DFT results

When Ti3C2N (Immm, no. 71) is calculated with GFN1-xTB (tight binding) (remark: without LO-TO splitting), the ω_max(Γ) is 561 cm^-1.
When Y2SiSe (R-3m) is calculated with HSE06 (remark: without LO-TO splitting), the ω_max(Γ) is 310 cm^-1.